Calculations on VSn₃S₄Te₄ (P3m1) with rMS-RPBEl (remark: doubtful: it includes the strain energy of another functional's geometry) yield an E_form of -0.20 eV/atom.

With MACE-MPA-0 (machine-learned potential), we obtain for SrBa₂YTe₄ (P2/m) an E_form of -1.66 eV/atom.

Calculations on ReOF₄ (C2/c) with r2SCAN+rVV10 yield an E_form of -2.28 eV/atom.

With DFT (r2SCAN), we obtain for Cu₄MgHgSn₂Se₄Te₄ (Amm2) an E_form of -0.37 eV/atom.

With DFT-PBEsol, we obtain for CoFeAs (F-43m) an E_form of -0.04 eV/atom.

Calculations on GaAl₃BAs₅ (R3m) (R3m-type order, 21% pairs of dissimilar atoms) with DFT (r2SCAN) yield an E_form of -0.35 eV/atom.

With PET-OMat-S (machine-learned potential), we obtain for Ti5Mo4Al (P4/mmm) an E_form of -0.14 eV/atom.

Calculations on SrP₆ (Fddd) with PET-OMat-S (machine-learned potential) (remark: doubtful: it relaxed to a cell whose proportions differ from the given one's by over 8%) yield an E_form of -0.16 eV/atom.